Calculated properties

Calculations on In(101) on Sc2O3(110) (bixbyite structure) with r²SCAN+rVV10 yield a spacing of 2.31 Å. Calculations on Bi(0001) on Y2Si2O7(110) (thortveitite structure) with r²SCAN+rVV10 yield a spacing of 2.65 Å. With r²SCAN+rVV10, we obtain for the Pd(111)/Ta3N5(011) interface a spacing of 1.21 Å. With r²SCAN+rVV10, we obtain for the Ba(110)/Sr-terminated SrHfO3(010) interface a spacing of 2.66 Å. Calculations on the Cu(111)/YTaO4(−111) interface with r²SCAN+rVV10 yield a spacing of 1.95 Å. With r²SCAN+rVV10, we obtain for the Pt(111)/ZnTiO3(10−14) interface a spacing of 1.68 Å. With r²SCAN+rVV10, we obtain for the CuZn(110)/zinc blende-structured SiC(110) interface a spacing of 1.94 Å. Calculations on the Tl(0001)/Na2O(110) interface with r²SCAN+rVV10 yield a spacing of 2.68 Å. Calculations on the Zn(0001)/baddeleyite-structured ZrO2(001) interface with r²SCAN+rVV10 yield a spacing of 2.17 Å. Calculations on the Co(0001)/diamond-structured C(001) interface with r²SCAN+rVV10 yield a spacing of 1.63 Å. With r²SCAN+rVV10, we obtain for the NiAl(110)/BaF2(110) interface a spacing of 2.13 Å. Calculations on the Sn(100)/TiO2-terminated BaTiO3(001) interface with r²SCAN+rVV10 yield a spacing of 2.34 Å. Calculations on the In(101)/PbWO4(101) interface with r²SCAN+rVV10 yield a spacing of 2.72 Å. Calculations on the Cd(0001)/BaF2(111) interface with r²SCAN+rVV10 yield a spacing of 2.84 Å. With r²SCAN+rVV10, we obtain for Cr(110) on La-ended La2SiO5(010) (X1 oxyorthosilicate structure) a spacing of 1.38 Å. Calculations on the W(110)/SrF2(110) interface with r²SCAN+rVV10 yield a spacing of 2.20 Å. With r²SCAN+rVV10, we obtain for the CoAl(110)/LaAlO3(11−20) interface a spacing of 2.27 Å. With r²SCAN+rVV10, we obtain for the Al3Sc(111)/LaOCl(001) interface a spacing of 2.88 Å. With r²SCAN+rVV10, we obtain for the Pt(001)/PbWO4(001) interface a spacing of 2.04 Å. With r²SCAN+rVV10, we obtain for Ta(110) on SrF2(111) (fluorite structure) a spacing of 2.30 Å. With r²SCAN+rVV10, we obtain for Co(0001) on Ga2O3(0001) (corundum structure) a spacing of 2.08 Å. Calculations on the Pt(001)/SnO2(110) interface with r²SCAN+rVV10 yield a spacing of 1.57 Å. Calculations on the Au(111)/Li2SiO3(100) interface with r²SCAN+rVV10 yield a spacing of 2.61 Å. Calculations on the Ir(111)/AlN(11−20) interface with r²SCAN+rVV10 yield a spacing of 2.15 Å. With r²SCAN+rVV10, we obtain for Ru(0001) on Mo2N(101) (anti-anatase structure) a spacing of 1.73 Å. With r²SCAN+rVV10, we obtain for the Ir(001)/WO3(001) interface a spacing of 2.03 Å. With r²SCAN+rVV10, we obtain for the TiN(001)/corundum-structured In2O3(11−20) interface a spacing of 1.87 Å. Calculations on the Fe(110)/bixbyite-structured In2O3(110) interface with r²SCAN+rVV10 yield a spacing of 1.28 Å. Calculations on the Ni(001)/quartz-structured GeO2(0001) interface with r²SCAN+rVV10 yield a spacing of 1.60 Å. With r²SCAN+rVV10, we obtain for the Ru(0001)/BeO(10−10) interface a spacing of 2.37 Å. Calculations on Cu(001) on LaScO3(001) (orthorhombic perovskite structure) with r²SCAN+rVV10 yield a spacing of 1.69 Å. Calculations on the Os(0001)/NaTaO3(120) interface with r²SCAN+rVV10 yield a spacing of 1.58 Å.